First-principles data

[DFT-r2SCAN] Sc4Au2O (I4/mmm): net magnetization = 0.08 μB per atom
[r²SCAN+rVV10] triclinic C₁₄H₁₄N₄O₆ (P1̄, triclinic): shortest C–H bond length = 1.08 Å, shortest O–N bond length = 1.23 Å, shortest C–N bond length = 1.33 Å, shortest C–O bond length = 1.43 Å
[DFT-r2SCAN] rhombohedral La₄ZnGa₂ (R3̄m, rhombohedral): formation enthalpy = -0.45 eV/atom
[DFT-r2SCAN] EuZnSn (Pnma): size of the spin moment per europium atom with spin-orbit interaction included = 6.82 μ_B, net spin moment with SOC = 7.04 μB per formula unit
[r²SCAN shifted to the HSE06 gap] monoclinic TlLaW₂O₈ (C2/m, monoclinic): direct-transition absorption onset at α = 1 × 10⁴ cm⁻¹ = 4.25 eV, calculated energy difference ΔE (absorption onset minus band gap) = 0.23 eV, direct-transition absorption onset at α = 10 × 10⁴ cm⁻¹ = 4.56 eV, direct absorption coefficient at 589 nm = 0.00 per μm, ideal PCE at 0.5 μm absorber thickness (direct transitions only) = 0.0 %
[r²SCAN+rVV10] C26H32N6NiO8 (P-1): effective mass of holes in the b direction = 1.1 m₀, effective hole mass m_h along the reciprocal axis a* = 14 m₀, m_h* (12° from c*) = 36 m₀
[r²SCAN+rVV10] monoclinic K₂PbHgI₄ (C2/m, monoclinic): VBM-referenced center of mass of the occupied Hg 5d partial DOS = -4.67 eV, number of 5p electrons per iodine atom in filled states = 5.5, VBM-referenced center of mass of the occupied I 5p partial DOS = -1.29 eV
[DFT-HSE06] rhombohedral Rb₃Ho₃ThTe₈ (R3̄m, rhombohedral) (remark: 4f levels left out): calculated lowest direct bandgap = 1.90 eV